## 4H-SiC, Nᵢ-Ti(Si) pair, 4H, Si(k) site, q = +2, S = 1/2, approx. Cs symmetry
PBEsol on HSE06 geometries results
integrated spin density summed over all C sites: 0.39 electrons
integrated spin density summed over all N sites: 0.42 electrons
integrated spin density summed over all Si sites: 0.19 electrons
integrated spin density summed over all Ti sites: 0.01 electrons